First-principles data

r2SCAN+rVV10 run on antipolar orthorhombic (Pbca) Hf0.5Zr0.5O2 with Nb on 12.5% of the cation sites and N on 6.25% of the anion sites, stress-free, one quasi-random Hf14Zr14Nb4O60N4 cell finished: average Bader charge per Nb atom = 2.77 e, average Bader charge per Hf atom = 2.72 e, average Bader charge per Zr atom = 2.67 e, average Bader charge per N atom = -1.55 e, average Bader charge per O atom = -1.34 e
RPBE on r2SCAN geometries run on NiAl (No. 221), vacancy-assisted palladium migration, on the Al sublattice, in a pair with one Al vacancy (remark: not checked against measurements; an upper bound; activation energies built on it missed their lab check) finished: migration barrier in all three dimensions = 2.00 eV, maximum saddle-point energy of the dopant-moving jumps, with the lowest dopant–vacancy pair as zero = 0.89 eV
LAK on r2SCAN geometries run on amorphous form of InGaZnO4, O atom (bonded to 2 In and 1 Ga; 2.61 Å from the defect) at interstitial H (charge -1; as H on metal; nearest metals Ga at 1.6 Å, In at 2.1 Å, In at 2.7 Å, Zn at 3.3 Å and In at 3.4 Å) (remark: such values missed their lab check; a learned potential made the glass; usually not the lowest form at this charge) finished: nuclear quadrupole coupling constant C_Q of ¹⁷O = 3.75 MHz
transition-state theory on optB88-vdW//r2SCAN+rVV10 run on amorphous SiO2 with 4.1 OH per nm², reaction O-H* + Ru(tmm)(CO)3 → O-Ru(CO)3(tmm·H)* (Ru(tmm)(CO)3 = tricarbonyl(trimethylenemethane)ruthenium) at a full inhibitor layer of butanoic acid (bound by nPrCOOH + OH* → C4H7O2* + H2O; 3.4 per nm²), 1.45 nm² cell, gas at 10 Pa (remark: not checked against measurements; an unconfirmed saddle; one patch of a glass that a learned potential made; the slab has a lower form; with estimated vibrations) finished: log10 k_fwd (k_fwd in s⁻¹, adsorbed reactant) at 250 °C = -4.7
HSE06 run on cubic diamond (C), vanadium at an interstitial site, in the most stable geometry along its diffusion pathway (remark: a rival form or path lies close; the same calculation in r2SCAN missed its lab check) finished: relaxation volume of the defect with charge 0 = 18.5 Å^3
transition-state theory on r2SCAN+rVV10 run on bare ruthenium(0001), Hf(NO3)4 adsorbed on a full inhibitor layer of (dimethylamino)trimethylsilane (bound by SiMe3(NMe2) → SiC5H14N* + ½ H2; 1.9 per nm²), A = 1.57 nm² per cell (remark: not checked against measurements; it binds more strongly between the inhibitors; the adsorbed precursor is ionized, so this holds only at about one per cell; with estimated vibrations) finished: log10[k_des,mol (s⁻¹)] at 150 °C = 12.2
r2SCAN+rVV10 run on one Ne atom on free-standing monolayer h-BN with a divacancy (remark: r2SCAN+rVV10 missed its lab check on the few such cases measured) finished: ΔE_ads in the physisorption well (negative when bound) = -0.054 eV, relative energy ΔE at the minimum within the pore (free-gas reference) = -0.060 eV
LDA run on (Ga, F) co-substituted perovskite SrTiO3 (1 Ga on Ti sites and 1 F on O sites per 4 formula units), lowest-energy configuration found, zero stress, space group Pm, pseudocubic axes with a ≤ b ≤ c (remark: the same calculation in PBEsol on the r2SCAN+rVV10 structure missed its lab check) finished: optical relative permittivity parallel to a = 5.47, high-frequency dielectric constant along b = 5.43, cc component of the high-frequency dielectric tensor ε_∞ = 5.12
optB88-vdW//rev-vdW-DF2 run on dissociation of adsorbed BH2 into adsorbed BH and H on Mo(110) (remark: the same calculation in rev-vdW-DF2 missed its lab check) finished: E_a from the adsorbed reactant = 0.42 eV
PBE0-D3(BJ)//ωB97X-D3(BJ) run on the gas-phase dissociative electron attachment e⁻ + PhCF3 → C7H5F2 (SMILES F[C](F)c1ccccc1) + F⁻, parent molecule: trifluoromethylbenzene (remark: not checked against measurements) finished: thermochemical threshold at 0 K = 1.63 eV
PBEsol on r2SCAN+rVV10 geometries run on free-standing (111) slab of nonpolar orthorhombic (Pbcn) ZrO2 with 2 cation layers, indices defined for lattice constants 5.0, 5.6, 5.2 Å, nothing adsorbed (remark: not checked against measurements; the Pbcn crystal isn't quite a minimum; it may have no barrier to the lower form; only metastable) finished: surface energy per unit area (mean of both faces) = 1.20 J m-2, energy difference E − E_m (m: bulk monoclinic P21/c phase) = 1065.3 meV per cation, unsigned vacuum potential jump ΔV_vac between opposite faces = 0.00 eV
PBEsol run on hydroxylated α-Al2O3(0001) slab bearing 15.3 bridging OH per square nanometer of surface, band of the O-Si stretch of SiH3 bonded to O (mixed with the antisymmetric deformation of SiH3 bonded to O; skeletal bend at Al bonded to six O; one mode per cell) at the reacting site after the step O-H* + SiH3(NSi2H6) → O-SiH3* + disilazane, in-plane cell area of 1.4 nm² (remark: not checked against measurements; the product may have lower forms; rough, from few k-points) finished: I_IR per cell (in-plane, x + y) = 8.8 km/mol
LDA run on RP Ba2HfO4, stress-free I4/mmm structure, axes of the undistorted Ruddlesden-Popper cell, a ≤ b (remark: the same calculation in r2SCAN+rVV10 missed its lab check) finished: soft-mode frequency along the a axis = 98 cm^-1, wavenumber of the soft transverse optical phonon polarised along b = 98 cm^-1, wavenumber of the soft transverse optical phonon polarised along c = 145 cm^-1, proportion of the ionic dielectric response along a arising from the soft phonon = 0.62, b-axis soft-mode contribution normalized to the b-axis ionic dielectric constant = 0.62, soft-mode dielectric strength normalised to the sum over all polar phonons (E ∥ c) = 0.34
r2SCAN+rVV10 run on initially bare bixbyite In2O3(111), after adsorbing 1.7 HBr per nm², 1.78 nm² cell finished: average Bader charge on added H atoms coordinated to 1 O = 0.58 e, mean length of the H-O bonds formed by added H with O coordination number 1 = 0.964 Å
HSE06-D3(BJ)//r2SCAN+rVV10 run on H-covered AlN(0001), neutral In atom on Al's site, H on three top atoms in four, 1.00 nm² cell (remark: includes a rearrangement of the surface; its k-points omit Γ, so the gap may be too wide) finished: theoretical gap of the thin slab with its surface states (with In in the top atomic layer (a covered site)) = 4.89 eV, highest occupied level of the slab (with In in the top atomic layer (a covered site), relative to vacuum) = -8.49 eV, lowest unoccupied level of the slab (with In in the top atomic layer (a covered site), relative to vacuum) = -3.60 eV, theoretical gap of the thin slab with its surface states (with In in the top atomic layer (a threefold site)) = 3.32 eV, highest occupied level of the slab (with In in the top atomic layer (a threefold site), relative to vacuum) = -8.49 eV, lowest unoccupied level of the slab (with In in the top atomic layer (a threefold site), relative to vacuum) = -5.17 eV
r2SCAN+rVV10 run on free-standing rock-salt (Fm-3m) MgO(100) slab with 8 cation layers, 2×2 supercell, 2 HF adsorbed on each surface per 35 Å² cell (remark: not checked against measurements) finished: surface energy per unit area (mean of both faces, relative to the crystal and free HF at 0 K) = -0.01 J m-2, energy relative to the bulk rock salt (Fm-3m) phase and free HF at 0 K = -1.5 meV per cation, reaction energy per HF taken up by the bare film (negative if exothermic) = -1.417 eV